{"formula": "LaInO3(001) (orthorhombic perovskite type)/Pd(111) interface", "xc": "r2SCAN+rVV10", "interface spacing [angstrom]": 1.73}
{"formula": "ZrO2(111) (baddeleyite structure)/Cr(110) interface", "xc": "r2SCAN+rVV10", "interface spacing [angstrom]": 1.52}